DFT results

Compound	Symmetry	Case	Theory	Remark	Result
β-plumbic oxide	P4₂/mnm	uniaxial strain ε = +1.5% along [100]	B3LYP	doubtful	calculated min. direct gap 0.204 eV
CrFe2Ni	P4/mmm	at 2.5 GPa	PBEsol+SOC	doubtful	density of states within about 0.2 eV of the Fermi energy 0.583 states/eV per atom; maximum local spin moment 2.331 Bohr magnetons; max. abs. orbital moment on a single atom 0.052 Bohr magnetons
BaSrZnTeO₆	Cm	-	r2SCAN+D4	-	atomic volume 13.0 Å³ per atom
TiNb₂B₆	R3̄m	-	DFT (r2SCAN)	-	density of states within about 0.2 eV of the Fermi energy 0.251 states/eV per atom
ZrV₄W	F4̄3m	-	SevenNet-l3i5 (machine-learned potential)	-	elastic tensor component C11 198.1 GPa; elastic tensor component C12 175.9 GPa; elastic tensor component C44 -23.47 GPa
cubic CaTiO3	Pm-3m	-	HISS	-	softest optical mode frequency at q = 0 (negative if unstable) -93.34 cm^-1
Zr₂AlC	P6₃/mmc	in the Ti₂AlC lattice	DFT (r2SCAN)	-	average nearest-neighbour interatomic distance 2.329 angstrom; average of the 3 shortest interatomic distances from the Zr site 2.177 angstrom
YAgSe₂	P4̄2₁m	-	evGW0@r2SCAN	-	calculated min. direct gap 1.946 eV